[OFR2] Zn3Mg2S4Se(010) surface (Cm, no. 8), slab thickness = 5.9 Å: ionization energy = 5.95 eV
[MACE-MPA-0 (machine-learned potential)] CrMoV2 (Fm-3m, no. 225): energy of formation = -0.07 eV/atom
[HSEsol] Cd4HgSe2Te3 (R3m), (010) surface, 9.0 Å film (remark: doubtful: it includes the strain energy of another functional's geometry): surface energy = 0.26 J/m2
[r²SCAN] Heusler FeCo2Si, Zn dopant on a Co site, site fraction 1/16: lattice constant a = 5.623 Å, mean distance from the doped site to its 8 nearest neighbours = 2.483 Å, change in volume per atom = 1.233 %
[r²SCAN] ZnLaPS (R-3m, no. 166): volume = 23.3 Å³/atom
[HISS] MoO2 (Fm-3m), (111) surface, 8.5 Å film: net moment = 0.67 μB/atom
[HSE] SnNiFeO4 (Imma, no. 74): density of states within about 0.4 eV of the Fermi level = 0.002 states/eV per atom, largest spin moment on one atom = 3.433 μB
[GGA-PBEsol] Sn6SiO8 (I-4m2), Ti substituting for Sn, 1 in 12 (remark: doubtful: the moment doesn't fit the electron count, so bands are partly filled on this k-mesh): theoretical widest gap near the Fermi level = 0.494 eV, theoretical gap between filled and empty levels = 0.000 eV
[DFT-LDA] FeRbCs2F6(110) surface (Fm-3m, no. 225), slab thickness = 9.7 Å: ionization energy = 5.38 eV
[GGA-PBEsol] Zr3Mo3N4 (R32), V substituting for Zr, 1 in 12: substitution energy = 1.08 eV
[HSEsol] GaZn8Mg3 (Cm, no. 8): density of states within about 0.4 eV of the Fermi level = 0.244 states/eV per atom
[HSE] PdTe2 (palladium ditelluride) (P-3m1, no. 164), Hf dopant on a Pd site, site fraction 1/9: density of states within about 0.4 eV of the Fermi level = 0.351 states/eV per atom
[r²SCAN] Mg2SiO4 (dimagnesium silicate) (Fddd, no. 70), (001) surface plane, slab thickness = 5.4 Å: ionization energy = 7.15 eV
[r²SCAN] SnInHf4(101) surface (P4/mcc, no. 124), slab thickness = 4.3 Å: mean distance to the nearest neighbour = 2.956 Å, distance between the film's outermost nuclei = 3.384 Å, shortest distance between two atoms = 2.916 Å
[HSE] CrFrSe2(11-20) surface (R3m, no. 160), slab thickness = 7.7 Å (remark: doubtful: it includes the strain energy of another functional's geometry): surface energy = 0.24 J/m2
[r2SCAN+D3(BJ)] Ga2In2Se3Te (Pm, no. 6), ultrathin sheet, 1 monolayer: mean distance to the nearest neighbour = 2.575 Å, height between the outermost atoms = 5.229 Å, lattice constant a = 3.967 Å, lattice constant b = 6.849 Å
[B3LYP] PbCdK2O4 (P2/m, no. 10), neutral Pb antisite on the Cd site, 32-atom host supercell: theoretical gap between filled and empty levels = 1.580 eV
[r²SCAN] La3CuO6 (Cmc21), neutral O vacancy (site 2 of 4), 40-atom cell, from the pure elements: defect formation energy = 1.03 eV
[DFT-LDA] PtRuO4(010) surface (P21/c, no. 14), slab thickness = 6.7 Å: density of states within about 0.2 eV of the Fermi level = 0.804 states/eV per atom
[BLYP] L12 TiIr3 (Pm-3m), Zr substituting for Ti, 1 in 8: density of states within about 0.4 eV of the Fermi level = 0.748 states/eV per atom
[HSE] InAuPd4(010) surface (C2/m, no. 12), slab thickness = 5.9 Å: density of states within about 0.2 eV of the Fermi level = 0.356 states/eV per atom
[GGA-PBEsol] Cu3SbSe4 (P-43m, no. 215), neutral Cu vacancy, vs. pure elements, 32 atoms/cell: defect formation energy = 0.66 eV
[GGA-PBEsol] BiIn6Sb2Se3 (C2/m, no. 12): density = 7.252 g/cm³, mean distance to the nearest neighbour = 2.939 Å, lattice constant a = 13.20 Å, lattice constant b = 5.980 Å, lattice constant c = 8.401 Å, β of the conventional cell = 107.8 °
[HSE03] Pd3AsSe(001) surface (C2/m, no. 12), slab thickness = 12.8 Å: work function = 4.91 eV
[HSE12] Al2CuAu4Mg(10-10) surface (R-3m, no. 166), slab thickness = 3.9 Å: theoretical band gap = 0.00 eV
[SOGGA] CoLa3 (Pnma, no. 62): density of states within about 0.4 eV of the Fermi level = 1.174 states/eV per atom
[r²SCAN] stannite copper cadmium tin sulphide, I dopant on a S site, site fraction 1/16 (remark: doubtful): change in volume per atom = 3.601 %
[r2SCAN+D3(BJ)] Ga2S2Te (R-3m, no. 166): lattice constant a = 3.644 Å, lattice constant c = 27.98 Å, density = 5.127 g/cm³, mean distance to the nearest neighbour = 2.483 Å, mean spacing of the layers = 9.325 Å
[r2SCAN+SOC] Mn4Cu3EuO12 (Im-3, no. 204), Fe dopant on a Mn site, site fraction 1/8 (remark: not the ground state): density of states within about 0.4 eV of the Fermi level = 0.264 states/eV per atom, net spin moment of the cell = 44.79 μB, largest spin moment on one atom = 5.991 μB, largest orbital moment on one atom, in size = 0.430 μB
[r²SCAN] HfLa4As5 (I4, no. 79): density of states within about 0.2 eV of the Fermi level = 0.233 states/eV per atom
[r²SCAN] IrNaS2 (P-3m1, no. 164), neutral Na vacancy, 36-atom host supercell: mean outward shift of the defect site's first shell of neighbours = 0.002 Å, largest shift of a host atom = 0.086 Å
[GGA-PBEsol] HfLiAu3Hg (Cm): bulk modulus = 104 GPa